Simulation summary

HSE06 predicts that the Y–Al complex (Y<sub>Ge</sub>–Al<sub>Ge</sub>) in α-quartz germanium dioxide in P3<sub>1</sub>21, no. 152 (charge -1, spin 1/2, about C1 symmetry, nucleus: O with 1 Al at 1.81 Å and 1 Y at 2.22 Å, with the most spin) has a net p-electron spin within the atom's projector augmented-wave sphere of 0.694 electrons. HSE06 predicts that Co on Zr's site in monoclinic ZrO2 in P21/c (charge -2, spin 3/2, about C1 symmetry, nucleus: O with 3 Zr at 2.11 to 2.21 Å and 1 Co at 2.23 Å, 2.23 Å from the atom with the most spin) has a net p-electron spin within the atom's projector augmented-wave sphere of 0.018 electrons. HSE06 gives the Zr–F complex (Zr<sub>La</sub>–F<sub>O</sub>) in hexagonal lanthanum oxide (charge +1, spin 1/2, on the O site with 6 La at a mean 2.73 Å, about C1 symmetry, nucleus: O with 1 Zr at 2.16 Å and 3 La at 2.49 to 2.64 Å, 2.16 Å from the atom with the most spin) a net p-electron spin within the atom's projector augmented-wave sphere of 0.005 electrons. HSE06 gives the Zr–Sc complex (Zr<sub>Hf</sub>–Sc<sub>Hf</sub>) in baddeleyite-type hafnium oxide (charge 0, spin 1/2, about C1 symmetry, nucleus: O with 3 Hf at 2.03 to 2.16 Å, 2.76 Å from the atom with the most spin) a net p-electron spin within the atom's projector augmented-wave sphere of 0.047 electrons. HSE06 gives the Ti–Al complex (Ti<sub>Si</sub>–Al<sub>Si</sub>) in beta-silicon nitride (charge 0, spin 1/2, about C1 symmetry, nucleus: N with 3 Si at 1.74 to 1.76 Å, 2.86 Å from the atom with the most spin) a net p-electron spin within the atom's projector augmented-wave sphere of 0.069 electrons. HSE06 predicts that the F–Zn complex (F<sub>i</sub>–Zn<sub>Ga</sub>) in gallium nitride (charge -1, spin 1/2, about Cs symmetry, nucleus: N with 4 Ga at 1.94 to 1.96 Å, 2.76 Å from the atom with the most spin) has a net p-electron spin within the atom's projector augmented-wave sphere of 0.052 electrons. HSE06 gives the vacancy–N complex (V<sub>Al</sub>–N<sub>O</sub>) in theta-alumina (charge +1, spin 1/2, on the Al site with 4 O at a mean 1.77 Å and the O site with 3 Al at a mean 1.83 Å, about C1 symmetry, nucleus: O with 3 Al at 1.76 to 1.89 Å, 2.48 Å from the atom with the most spin) a net p-electron spin within the atom's projector augmented-wave sphere of 0.007 electrons. HSE06 predicts that the Si–B complex (Si<sub>Hf</sub>–B<sub>Si</sub>) in zircon-type hafnium silicate (charge 0, spin 1/2, about C1 symmetry, nucleus: O with 2 Si at 1.67 to 1.86 Å and 1 Hf at 2.24 Å, 2.48 Å from the atom with the most spin) (remark: a lower, rearranged state exists) has a net p-electron spin within the atom's projector augmented-wave sphere of 0.031 electrons. HSE06 predicts that the Zn–N complex (Zn<sub>In</sub>–N<sub>O</sub>) in bixbyite indium oxide (charge +1, spin 1/2, on the In site with 6 O at a mean 2.19 Å, about C1 symmetry, nucleus: N with 1 O at 1.37 Å and 2 In at 2.27 to 2.29 Å, part of the defect and with the most spin) has a net p-electron spin within the atom's projector augmented-wave sphere of 0.450 electrons. HSE06 predicts that the Ga–B complex (Ga<sub>Mg</sub>–B<sub>Mg</sub>) in magnesium oxide (charge +1, spin 1/2, about Cs symmetry, nucleus: O with 5 Mg at 1.97 to 2.05 Å, 2.76 Å from the atom with the most spin) (remark: this charge is never the stable one) has a net p-electron spin within the atom's projector augmented-wave sphere of 0.020 electrons. HSE06 predicts that the Mg–In complex (Mg<sub>Ga</sub>–In<sub>Ga</sub>) in β-gallium oxide in C2/m, no. 12 (charge 0, spin 1/2, on the Ga site with 6 O at a mean 2.00 Å and the Ga site with 6 O at a mean 2.00 Å, about C1 symmetry, nucleus: O with 3 Ga at 1.84 to 1.96 Å, 3.05 Å from the atom with the most spin) has a net p-electron spin within the atom's projector augmented-wave sphere of 0.018 electrons. HSE06 gives the Cu–Ge complex (Cu<sub>i</sub>–Ge<sub>Si</sub>) in low quartz (silica) (charge 0, spin 1/2, about C1 symmetry, nucleus: O with 1 Si at 1.61 Å, 1 Cu at 1.93 Å and 1 Ge at 2.09 Å, 1.93 Å from the atom with the most spin) (remark: this charge is never the stable one) a net p-electron spin within the atom's projector augmented-wave sphere of 0.155 electrons.